Calculations on As_C-P_C in diamond (C) with r²SCAN yield an E(d = 2.52 Å) − E(nearest pair) for q = +2 (lowest found) of -1.99 eV, an E(d = 2.95 Å) − E(nearest pair) for q = +2 (lowest found) of -2.21 eV and an E(d = 3.56 Å) − E(nearest pair) for q = +2 (lowest found) of -2.22 eV.